An O substitutional on As in GaAs (gallium(III) arsenide) (1×10²⁰ cm⁻³ of defects in the +1 charge state, neglecting phonon-carrier scattering) was studied in PBEsol (partly with r²SCAN force constants) + T-matrix and Boltzmann transport (remark: the same calculation in r2SCAN missed its lab check on dopants that give free carriers; the defect's scattering is probably a little low), where its mean defect scattering rate of 0.5 THz phonons equals 0.15 ns⁻¹, its mean defect scattering rate of 1 THz phonons equals 4.2 ns⁻¹, its mean defect scattering rate of 1.5 THz phonons equals 52 ns⁻¹, its mean defect scattering rate of 2 THz phonons equals 49 ns⁻¹, its mean defect scattering rate of 3 THz phonons equals 66 ns⁻¹ and its mean defect scattering rate of 4 THz phonons equals 24 ns⁻¹.
Within r²SCAN ΔSCF on r²SCAN+rVV10 geometries, a C atom (bonded to 2 C and Si) of intact adsorbed SiPh(OMe)3 on (-111)-oriented monoclinic HfO2 after surface hydroxylation (2.3 × 10¹⁴ terminal and 2.3 × 10¹⁴ bridging OH groups/cm²) (adsorbed at a surface density of 0.76 × 10¹⁴ per cm²) (remark: not checked against measurements) is found to have a core-level C 1s binding-energy shift (relative to C bonded to 2 C and Si in gaseous SiPh(OMe)3) of -0.88 eV, an initial-state part of the C 1s shift (relative to C bonded to 2 C and Si in gaseous SiPh(OMe)3) of 0.13 eV and a final-state (screening) part of the C 1s shift (relative to C bonded to 2 C and Si in gaseous SiPh(OMe)3) of -1.01 eV.
Within DFT-r2SCAN, an O atom (bonded to 3 In and 1 Ga; 3.55 Å from the defect) at an O vacancy (charge +2; the missing O was bonded to 2 In and 1 Zn; nearest metals Zn at 2.0 Å, In at 2.4 Å, In at 2.6 Å, In at 3.1 Å and Zn at 3.1 Å) in amorphous In-Ga-Zn oxide (In:Ga:Zn = 4:2:3) (remark: not checked against measurements; a learned potential made the glass; without the cell's charged background, about 0.2 eV higher per unit of positive charge; with the core hole its sign may differ) is found to have an initial-state ΔBE(O 1s) vs. the O mean in the defect-free film of -0.02 eV and an O 1s BE shift (initial state only, same atom, defective minus pristine) of 0.04 eV.
the hcp Ru(0001) / about 7 Å of melt-quenched RuO2 / hcp Ru(0001) junction (the lowest in energy of 3 small samples, listed from the bottom up, close-packed rows parallel) was studied in DFT-r2SCAN (remark: a learned potential made the glass; the film has reacted with the leads), where its q_Bader(Ru), interlayer average equals 1.25 e and its q_Bader(O), interlayer average equals -0.95 e.
e + ZnHCl → Cl + ZnH+ + 2e (dissociative ionization, gas phase) was studied in CCSD(T)//ωB97X-D3(BJ) (remark: not checked against measurements), where its 0 K thermochemical threshold energy equals 12.51 eV.
Within r²SCAN+rVV10//rev-vdW-DF2, the reaction 2 Ni(iPr-dad)2(g) + SiCl4(g) → Ni2Si(s) + 4 CH3CN(g) + 10 C2H4(g) + 4 HCN(g) + 2 H2(g) + 4 HCl(g) (iPr-dad: 1,4-diisopropyl-1,4-diazabutadiene) (remark: this method missed its lab check, putting depositions too far uphill) is found to have an E_elec(products) − E_elec(reactants) of 21.61 eV, a free energy of reaction, ΔG_r, at 200 °C and a partial pressure of 1 bar for each gas of 2.95 eV, a free energy of reaction, ΔG_r, at 300 °C and a partial pressure of 1 bar for each gas of -0.45 eV and a free energy of reaction, ΔG_r, at 400 °C and a partial pressure of 1 bar for each gas of -3.83 eV.
the dissociation of adsorbed CHCCCH into adsorbed CHCCC and H on Ru(10-15) was studied in optB88-vdW//rev-vdW-DF2 (remark: not checked against measurements), where its ΔE of reaction with adsorbates at infinite separation equals 0.04 eV.
Within optB88-vdW//rev-vdW-DF2, Al(acac)Cl2 adspecies on the (110) surface of Al/Rh-terminated RhAl (acac: acetylacetonate) (remark: the same calculation in rev-vdW-DF2 missed its lab check) is found to have an E_ads (negative if bound) of -1.65 eV and an energy of formation from Al(s), CH4(g), H2O(g), HCl(g) and H2(g) of -0.98 eV.